1. amorphous indium gallium zinc oxide with an atomic ratio of In:Ga:Zn = 5:1:6, O atom (bonded to 4 In; 3.28 Å from the defect) at an O vacancy (charge 0; the missing O was bonded to 4 In; nearest metals In at 1.5 Å, In at 2.1 Å, In at 2.2 Å, In at 2.6 Å and Zn at 3.7 Å): LAK on r²SCAN geometries (remark: such values missed their lab check; a learned potential made the glass) quadrupole coupling C_Q of ¹⁷O 1.53 MHz
2. Cu5Zn8 (I-43m): RPBE//rev-vdW-DF2 (remark: not checked against measurements) harmonic enthalpy of formation at 298 K -0.100 eV/atom
3. α-cristobalite SiO2(101) with 4.9 single silanols per nm², band of the bend of OH bonded to Si (the 3rd highest in wavenumber of 3 such; 2 modes per cell) at the reacting site after the step Hf-O-H* + ZrCl4 → Hf-O-ZrCl3* + HCl (earlier: HfCl4 binds at O-H and loses Cl as HCl, then H2O replaces the grafted group's Cl with OH, releasing HCl (three times)), 1.6 nm² cell: PBEsol (remark: such values missed their lab check in r2SCAN+rVV10; the product may have lower forms; less sure, as it couples to atoms that were held) harmonic wavenumber (intensity-weighted mean) 865 cm-1
4. the aqueous oxidation of the Ge-Sn bond of GeF3-SnH3 (a cluster model of GeSn) by peracetic acid, 3 further explicit waters, etchant at 1 mol/L, multistep oxidation: ωB97M-V/C-PCM//B3LYP-D4 (remark: this method missed its lab check) Gibbs energy of the fourth transition state relative to the separated reactants (Sn-O forms and Sn-O breaks, 25 °C) 9.8 kJ/mol, Gibbs energy of the fourth intermediate relative to the separated reactants (with the bond broken and nothing in its place, 25 °C) 9.2 kJ/mol, Gibbs energy of the fifth transition state relative to the separated reactants (Ge-O forms and O-O breaks, 25 °C) 69.1 kJ/mol, Gibbs energy of the product complex relative to the separated reactants (25 °C) -369.4 kJ/mol
5. (Hf, C)-codoped rock-salt Al0.75Sc0.25N with 8.33% of the cations replaced by Hf and 8.33% of the anions by C, σ = 0, single SQS configuration, Al32Sc12Hf4C4N44: r²SCAN+rVV10 effective coordination number of N 5.7, mean bond length of N 2.103 Å, effective coordination number of C 5.8, mean bond length of C 2.122 Å
6. SiO2/Si0.5Ge0.5(001) strained to Si, Si dangling bond (backed by two Si and one Ge, a centre of the Pb family) near the interface, depth in Si0.5Ge0.5 = 0.9 Å, relative to interface 1: TASK (remark: one site in one model; the same calculation in HSE06 failed its lab check on Si and SiC) transition level above valence band of Si0.5Ge0.5 (0/-1) 0.09 eV
7. supported Ni_5 cluster on bare AlN(10-10), lowest-energy isomer identified, without surface reaction: r²SCAN+rVV10 (remark: this method missed its lab check) binding energy per atom against isolated adatoms (positive if bound) 0.88 eV, energy to detach one atom as an isolated adatom 1.44 eV, energy per atom relative to the bulk metal 1.13 eV, binding energy per atom against free atoms (positive if bound) 3.72 eV, energy to split into adsorbed clusters of 3 and 2 atoms 1.08 eV
8. one S atom filling a monovacancy 1.2 Å beneath the Rh(110) surface, off-site relaxation of S: rev-vdW-DF2 height of S above the clean surface's top atoms 0.71 Å, displacement of S from the lattice site 1.92 Å, distance from S to the nearest Rh 2.34 Å, Bader charge of S -0.34 e, largest displacement of a host atom 0.13 Å